gaseous MoF3, name: molybdenum trifluoride
functional: ωB97M-V//ωB97X-D3(BJ)
Mo 4d share of the orbital emptied by vertical ionization: 78 %
F 2p share of the orbital emptied by vertical ionization: 18 %
root-mean-square radius of the orbital emptied by vertical ionization: 1.2 Å

m-HfO2 (space group P21/c) with substitutional Al at 6.25% and Ce at 3.12% of cation sites plus charge-compensating vacancies at 1.56% of O sites, no applied stress, one SQS realization with cell contents Hf29Al2CeO63
functional: DFT-LDA
mean static permittivity (at fixed strain): 18.3
lowest principal static permittivity (at fixed strain): 15.6
middle principal static permittivity (at fixed strain): 19.4
highest principal static permittivity (at fixed strain): 19.8

CH3NC adsorbed on Al-terminated RuAl(100)
functional: rev-vdW-DF2
shortest bond from adsorbate C to surface Al: 2.00 Å
shortest bond from adsorbate C to surface Ru: 2.27 Å
shortest bond from adsorbate N to surface Al: 2.01 Å
C-N bond length within the adsorbate: 1.46 Å
C-H bond length within the adsorbate: 1.10 Å

addition MoO2Cl2(g) + HCHO(g) → Mo(HCOO)(OH)Cl2(g)
functional: ωB97M-V//ωB97X-D3(BJ)
remark: not checked against measurements
transition-state enthalpy at 298 K (relative to the separated reactants, singlet path, step 2 of 2): 202.4 kJ/mol